Calculated properties

| formula | space group | system | functional | remark | conduction-band effective mass [m0] |
|---|---|---|---|---|---|
| hexagonal Ge3SiC4 | P-6m2 | +2% uniaxial strain along [11-20] | r²SCAN+rVV10 | - | 0.37 |
| triclinic AlScAg2STe3 | P1 | on the lattice of Ag2AlGaSTe3 | HSE06 | doubtful | 0.44 |
| monoclinic LiAs3O8 | C2/m | +1.5% biaxial strain in the (001) plane | PBEsol | - | 0.51 |
| monoclinic AlNbO4 (aluminium niobate) | P2/c | - | TASK | - | 1.65 |
| monoclinic C6H6N2O4S | Cc | at 3 GPa | r²SCAN+D3(BJ) | doubtful | 4.67 |
| CO2 | P42/mnm | - | r²SCAN+D3(BJ) | - | 0.71 |
| orthorhombic AgAlS2 (silver aluminium sulfide) | Pna21 | +3% uniaxial strain along [001], other dimensions held | HSE06 | - | 0.24 |
| monoclinic Ga6PAs5 | C2 | +3% uniaxial strain along [100] | HSE06 | - | 0.06 |
| CsZnP | P-6m2 | - | LDA | doubtful | 0.34 |
| rhombohedral LuGe3O6H3 | R3m | - | vdW-DF-cx | - | 0.88 |
| triclinic C15H15N3O2 | P-1 | at 3 GPa | vdW-DF2 | - | 2.57 |
| orthorhombic barium zinc oxide Ba3ZnO4 | Amm2 | - | rSCAN | - | 0.43 |